First-principles data

compound  space group  system  functional  remark  result
4H-SiC  P63mc  defect pair of an interstitial F atom and substitutional Mg on the Si site, 4H polytype, charge -1, on the Si site with 4 C at 1.88 to 1.89 Å, atom: F with 1 C at 1.44 Å and 1 Mg at 1.77 Å, part of the defect  HSE06 ΔSCF on r²SCAN geometries  such values missed their lab check, which had only other elements  F 1s core-level binding energy shift relative to substitutional F on the C site in charge state +1 -1.34 eV
Si-substituted rutile GeO2 (P42/mnm) ([Si] = 1.5×10²¹ cm⁻³, 4.17% of Ge sites)  -  neutral dopants on a regular lattice, r2SCAN cell of the dopant-free crystal, SOC off  r2SCAN  the same calculation in HSE06 missed its lab check  theoretical bandgap shift upon doping, measured between the host-like band edges 0.002 eV
wurtzite AlN  P63mc  defect pair of substitutional Zr on the Al site and substitutional Si on the Al site, charge 0, spin 1, about C1 symmetry, nucleus: Al with 4 N at 1.87 to 1.92 Å, 2.88 Å from the atom with the most spin  DD-PBE0 on HSE06 geometries  the isotropic part lacks core polarization  isotropic hyperfine parameter a for ²⁷Al 7.28 MHz; b(²⁷Al) = (A_∥ − A_iso)/2 0.60 MHz
Mo monomer at an A step (square microfacet) on Al(111)  -  -  transition-state theory on RPBE with r²SCAN+rVV10's prefactor  the same calculation in r2SCAN+rVV10 missed its lab check on barriers; the adatom is metastable, as it's lower once it enters or rearranges the surface  single-path hop rate of a step-attached adatom along the step foot at 25 °C 4100 s⁻¹; single-path hop rate of a step-attached adatom along the step foot at 100 °C 280000 s⁻¹; single-path hop rate of a step-attached adatom along the step foot at 250 °C 3.4e+07 s⁻¹; single-path hop rate of a step-attached adatom along the step foot at 400 °C 4.8e+08 s⁻¹
bare wurtzite ZnO(10-10)  -  ordered monolayer of the thiol C6H6S (R-SH → RS* + H*, R = phenyl, H* on a surface anion), 2.39 molecules per nm², 2 per cell  optB88-vdW on rev-vdW-DF2 geometries  not checked against measurements  monolayer formation energy per molecule from the uncoated substrate and the vapor (negative values favorable) -2.51 eV
Cl replacing N at the Σ5 [001] tilt boundary with symmetric (210) boundary planes in NaCl-structure TiN  -  solute coverage of one atom per 0.80 nm²  PBEsol  not checked against measurements  effect of solute on work of separation, per solute atom, Rice-Wang (positive = cohesion-enhancing, negative = embrittling), without solute rearrangement to other surface sites -1.12 eV
rutile TiO2  -  substitutional Mn on the Ti site, overall spin moment 4 μB when the defect charge is +1, 3 μB when it is 0  DD-r²SCAN  the same atoms are lower as another defect; depends on the cell's size; from an extrapolated curve; such barriers missed their lab check, and real ones can be far lower  Marcus electron-capture barrier, q = +1 0.98 eV
gaseous SiOClBr  -  name: bromochlorooxosilicon  G0W0@ωB97X-D3(BJ)//ωB97X-D3(BJ)  -  negative of the energy of occupied level 1 relative to vacuum, counted from the highest, degenerate levels grouped 11.3 eV; negative of the energy of occupied level 2 relative to vacuum, counted from the highest, degenerate levels grouped 11.7 eV; negative of the energy of occupied level 3 relative to vacuum, counted from the highest, degenerate levels grouped 12.3 eV; negative of the energy of occupied level 4 relative to vacuum, counted from the highest, degenerate levels grouped 12.6 eV; negative of the energy of occupied level 5 relative to vacuum, counted from the highest, degenerate levels grouped 12.8 eV; negative of the energy of occupied level 6 relative to vacuum, counted from the highest, degenerate levels grouped 14.0 eV
otherwise H-saturated Si(110) surface  -  band of the antisymmetric deformation of SiH3 bonded to Si (2 modes per cell) at the reacting site after the step Si2H6(g) → Si2H5* + H* (at two bonded surface atoms (bare Si and bare Ge)), cell covering 1.3 square nanometres  PBEsol  not checked against measurements; the product may have lower forms  out-of-plane IR intensity per cell 41 km/mol
reaction Ni(CH2CHCH2)(Cp)* → Ni(CH2CHCH2)* + (Cp)* on Al-terminated NiAl(100)  -  -  optB88-vdW//rev-vdW-DF2  this method puts whole depositions too far uphill  reaction energy E_rxn, non-interacting separate adsorbates -1.22 eV
zircon-type ZrSiO4  -  defect pair of substitutional La on the Zr site and substitutional La on the Zr site, charge +2, spin 2, about C2 symmetry, nucleus: O with 1 Si at 1.65 Å and 2 Zr at 2.20 to 2.30 Å, 2.3 Å from the atom with the most spin, mean of 2 alike  HSE06  the defect's images may have set the spin's place  PAW-sphere p spin population of the atom 0.246 electrons
the second intermediate in the aqueous cleavage of the Si-N bond of SiF3-NHSi(CH3)3 (a cluster model of SiCN) by water  -  3 further explicit waters, in pure water, associative path; at this point: adduct  ωB97M-V/SMD//B3LYP-D4  -  Wiberg bond index of the Si–N bond to the leaving group 0.70; intrinsic atomic orbital partial charge on the central silicon atom 1.95 e; intrinsic atomic orbital (IAO) charge of the departing nitrogen -1.14 e; Wiberg bond order (WBO) of the new silicon–oxygen bond 0.69